Crystal	Symmetry	System	measured	Theory	Remark	Result
(110) ZnBa<sub>3</sub>N<sub>2</sub>O surface	P4/mmm, tetragonal	5.7 Å slab	-	r2SCAN	-	EA 1.2 eV
intermetallic NbPt<sub>2</sub>	Immm, orthorhombic	silver on the niobium site, site fraction 1/9	-	r²SCAN+SOC	doubtful: it includes the strain energy of another functional's geometry	energy of substitution 2.8 eV
Rh	R-3m	(0001) surface, 4.4 Å film	bulk Rh (phase not stated): band gap 0 eV (a metal, no gap)	r2SCAN	-	calculated E<sub>gap</sub> 0.0 eV
Ba3W2O9	R-3c	Na substituting for Ba, 1 in 6	-	HSE06	-	calculated largest E<sub>g</sub> near the Fermi energy 3.184 eV; calculated HOMO-LUMO gap 2.053 eV; net spin magnetic moment per cell 1 Bohr magnetons; maximum site-projected spin moment 0.752 Bohr magnetons
cadmium tin telluride (CdSn<sub>2</sub>Te<sub>3</sub>)	I4/mmm, tetragonal	-	-	LDA	-	N(E) within ~0.4 eV of E<sub>F</sub> 0.243 states/eV per atom
lanthanum palladium antimonide (LaPdSb<sub>2</sub>)	-	thin film exposing the (100) face, roughly 9 Å in thickness, outermost Sb sites occupied by Bi	-	rev-vdW-DF2	-	work function φ 3.8 eV
NbW2S4Te2	P1	neutral Te vacancy (site 2 of 2), 36-atom cell	-	optB88-vdW	-	N(E) within ~0.4 eV of E<sub>F</sub> 0.398 states/eV per atom
intermetallic RuSn<sub>2</sub>	I4/mcm, tetragonal	osmium on the ruthenium site, dopant: Os, 25%	-	r2SCAN	-	N(E) within ~0.4 eV of E<sub>F</sub> 0.606 states/eV per atom
HfV2WO10	P4	neutral V vacancy, 28-atom cell, from the pure elements	-	HSE06	doubtful: it includes the strain energy of another functional's geometry	E<sub>form</sub> 12.7 eV
(11-20) ordered CaZnSi<sub>0.5</sub>Ge<sub>0.5</sub> surface	P-6m2, hexagonal	8.4 Å slab	-	HSEsol	-	valence band maximum below the vacuum level 3.8 eV
intermetallic MgHfPt<sub>14</sub>	P4/mmm, tetragonal	neutral platinum vacancy (site 4 of 5), 32-site supercell	-	r2SCAN	-	average outward displacement of the defect's nearest neighbors -0.051 Å; largest displacement magnitude among host-lattice atoms 0.111 Å
intermetallic Y<sub>2</sub>AgZn<sub>4</sub>Al<sub>3</sub>	C222, orthorhombic	cadmium on the zinc site (site 2 of 3), site fraction 1/12	-	r²SCAN+rVV10	doubtful	N(E) within ~0.4 eV of E<sub>F</sub> 0.352 states/eV per atom
tantalum nickel silicide (TaNiSi)	Pnma, orthorhombic	(100) surface plane, 12.3 Å slab	-	r2SCAN	-	average nearest-neighbor distance 2.378 Å; separation of the film's two opposite outermost atomic planes 11.89 Å; shortest nearest-neighbor distance 2.205 Å
strontium platinum antimonide (SrPtSb<sub>2</sub>)	Cmcm, orthorhombic	-	-	r2SCAN	-	average volume per atom 27 Å3/atom
W<sub>4</sub>Bi<sub>2</sub>AgNaO<sub>16</sub>	Cm, monoclinic	-	-	MACE-MPA-0 (machine-learned potential)	-	average volume per atom 14 Å3/atom
Hf3ZrN	Pm-3m	neutral Zr-on-Hf antisite, 35-atom cell, from the pure elements	-	PBEsol	-	E<sub>form</sub> -0.1 eV